DFT results

| crystal | symmetry | functional | remark | formation energy per atom [eV per atom] |
|---|---|---|---|---|
| Ag1 P2 Y1 Zn1 | P3m1, No. 156 | DFT-LDA | - | -0.74 |
| K1 La1 O4 V1 | Pbcm, No. 57 | PBE+U | - | -2.96 |
| ordered SnSe0.5Te1.5 | Pm, No. 6 | r²SCAN+rVV10 | doubtful: it includes the strain energy of another functional's geometry | -0.20 |
| Al1 O4 Si1 Tl1 | P63, No. 173 | DFT-LDA | doubtful: it includes the strain energy of another functional's geometry | -2.68 |
| Ni1 Ti1 Tl1 | P-62m, No. 189 | SevenNet-0 (machine-learned potential) | doubtful: it relaxed to a cell whose proportions differ from the given one's by over 8% | -0.02 |
| Au2 Cs1 I3 | Cmcm, No. 63 | optB88-vdW | doubtful: it includes the strain energy of another functional's geometry | -0.74 |
| Hg1 Sb1 Te2 | P-6m2, No. 187 | GGA-PBE | - | 0.09 |
| Au1 H2 K1 O2 | Pm, No. 6 | GGA-PBE | doubtful: it includes the strain energy of another functional's geometry | -0.72 |
| ordered Sn0.25Si0.75O2 | P3, No. 143 | r²SCAN | - | -2.63 |
| BiSbO4 | P21/c | GGA-PBEsol | - | -1.33 |
| Cu1 In1 P4 Sn2 | I-4, No. 82 | PET-OMAD-S (machine-learned potential) | - | -0.11 |
| Cu4BN2Cl | P4/mmm | MACE-MPA-0 (machine-learned potential) | - | 0.10 |
| C2 Cr1 Mn1 | Amm2, No. 38 | r²SCAN | doubtful: it includes the strain energy of another functional's geometry | 0.55 |
| ordered Sn0.5Si1.5GeC | Cm, No. 8 | GGA-PBEsol | - | 0.28 |
| Bi1 Nb1 O6 Sn2 | Amm2, No. 38 | AM05 | - | -1.63 |
| ordered In0.5GaAl0.5O3 | Cm, No. 8 | PW91 | doubtful: it includes the strain energy of another functional's geometry | -1.96 |
| Ni1 Sn1 Ti2 | Ama2, No. 40 | GGA-PBE | - | -0.26 |
| Au1 In2 Ni1 Pd2 | P3m1, No. 156 | GGA-PBEsol | - | -0.35 |
| Eu1 Li12 Mg16 | I-43m, No. 217 | PBE+U | - | -0.01 |
| ordered Ga0.5Al1.5NAs | R3m, No. 160 | PBE+D3 | - | -0.44 |
| ordered Hf0.25Zr0.75S2 | P1, No. 1 | GGA-PBE | doubtful: it includes the strain energy of another functional's geometry | -1.51 |
| Ni1 Pt1 Si1 | F-43m, No. 216 | GGA-PBE | doubtful: it includes the strain energy of another functional's geometry | -0.60 |
| Ge1 O8 Zr3 | Pmm2, No. 25 | rSCAN | doubtful: it includes the strain energy of another functional's geometry | -3.19 |
| Al2 C1 S1 | P3m1, No. 156 | SCAN | doubtful: it includes the strain energy of another functional's geometry | -0.62 |
| Zr2TiMoTe8 | P2/m | rev-vdW-DF2 | - | -0.62 |
| Zn3S2Se | P3m1 | GGA-PBEsol | - | -0.75 |
| Ag1 Li3 | I4/mmm, No. 139 | GGA-PBEsol | - | -0.13 |
| Al3 Co1 Ni1 Pt1 | Amm2, No. 38 | DFT-LDA | doubtful: it includes the strain energy of another functional's geometry | -0.72 |
| Ag1 Mn6 O13 Ti2 | R-3, No. 148 | PBE+U | - | -2.25 |
| InGa3SeS3 | P3m1 | PET-OMAD-S+D3(BJ) (machine-learned potential) | - | -0.62 |
| WPCl | P-6m2 | PBE+D3(BJ) | - | 0.01 |
| As2 Ge1 Na1 Rb1 | Ima2, No. 46 | PET-OMat-S (machine-learned potential) | - | -0.31 |